First-principles data

hexagonal ScTiZr₆ (P6̄m2)
functional: PET-OMat-S (machine-learned potential)
lowest optical phonon frequency at Γ (imaginary shown as negative): 82.45 1/cm

TiAu2 (P6/mmm)
functional: MACE-MPA-0 (machine-learned potential)
lowest optical phonon frequency at Γ (imaginary shown as negative): 18.33 1/cm

K2TaNbO6 (Cm), -1% uniaxial strain along [001]
functional: DFT (PBEsol)
lowest optical phonon frequency at Γ (imaginary shown as negative): 85.68 1/cm
direction-averaged optical dielectric constant: 5.448
directionally averaged long-wavelength refractive index: 2.334
experimental value: KTa0.5Nb0.5O3 (alloy): refractive index = 2.275 (film, at 488 nm)

Cr2Ru3Ga (P4/mmm)
functional: SevenNet-0 (machine-learned potential)
lowest optical phonon frequency at Γ (imaginary shown as negative): 71.90 1/cm

orthorhombic Ti₃C₂N (Immm)
functional: GFN1-xTB (tight binding)
lowest optical phonon frequency at Γ (imaginary shown as negative): 210.7 1/cm

trigonal ScBN₂ (P3m1)
functional: DFT (PBEsol)
lowest optical phonon frequency at Γ (imaginary shown as negative): 162.6 1/cm
direction-averaged optical dielectric constant: 7.801
directionally averaged long-wavelength refractive index: 2.793

hexagonal Y₃Ni₂Zn₃ (P6̄2m)
functional: MACE-MPA-0 (machine-learned potential)
lowest optical phonon frequency at Γ (imaginary shown as negative): 71.65 1/cm

SnF4 (C2/c)
functional: rVV10
lowest optical phonon frequency at Γ (imaginary shown as negative): 107.5 1/cm

trigonal Sr₃NiAs₂O₉ (P3̄m1)
functional: MACE-MPA-0 (machine-learned potential)
lowest optical phonon frequency at Γ (imaginary shown as negative): -178.3 1/cm

orthorhombic Ga₂TaSbO₈ (Cmmm)
functional: MACE-MPA-0 (machine-learned potential)
lowest optical phonon frequency at Γ (imaginary shown as negative): 88.37 1/cm

Pb2IrBiO6 (R-3)
functional: HSE06 hybrid DFT
lowest optical phonon frequency at Γ (imaginary shown as negative): 50.02 1/cm

tetragonal Ba₂AgPd₃Al₄ (P4̄m2)
functional: PET-OMAD-S (machine-learned potential)
lowest optical phonon frequency at Γ (imaginary shown as negative): 58.04 1/cm